Computed values

At the PBEsol on HSE06 geometries level, Rh_In in bixbyite In₂O₃ (#206) (charge +2, spin 1, on the In site with 6 O at a mean 2.18 Å, about Ci symmetry, nucleus: Rh with 6 O at 1.87 to 2.03 Å, part of the defect and with the most spin) (remark: transition-metal guests' couplings missed their lab check; the orbital term is left out, and may be large) shows a ¹⁰³Rh isotropic hyperfine coupling constant A_iso of 19.8 MHz and an anisotropic ¹⁰³Rh hyperfine constant b (A∥ = a + 2b) of -8.70 MHz.

According to PBEsol on HSE06 geometries, Rh_Si in β-Si₃N₄ (charge -2, spin 3/2, about Cs symmetry, nucleus: Rh with 4 N at 2.00 to 2.07 Å, part of the defect and with the most spin) (remark: transition-metal guests' couplings missed their lab check; the orbital term is left out, and may be large) has a ¹⁰³Rh isotropic hyperfine coupling constant A_iso of 19.0 MHz and an anisotropic ¹⁰³Rh hyperfine constant b (A∥ = a + 2b) of -4.44 MHz.

At the r2SCAN on HSE06 geometries level, Rh_Mg in MgO (charge +2, spin 1/2, about D4h symmetry, nucleus: Rh with 6 O at 1.99 to 2.04 Å, part of the defect and with the most spin) (remark: transition-metal guests' couplings missed their lab check; the orbital term is left out, and may be large) shows a ¹⁰³Rh isotropic hyperfine coupling constant A_iso of 44.5 MHz and an anisotropic ¹⁰³Rh hyperfine constant b (A∥ = a + 2b) of 21.6 MHz.

According to DD-PBE0 on HSE06 geometries, Rh_Si in 4H-SiC (4H polytype, charge -2, spin 3/2, on the hexagonal site of Si, about C3v symmetry, nucleus: Rh with 4 C at 2.07 to 2.09 Å, part of the defect and with the most spin) (remark: transition-metal guests' couplings missed their lab check; the orbital term is left out, and may be large) has a ¹⁰³Rh isotropic hyperfine coupling constant A_iso of 18.0 MHz and an anisotropic ¹⁰³Rh hyperfine constant b (A∥ = a + 2b) of 0.45 MHz.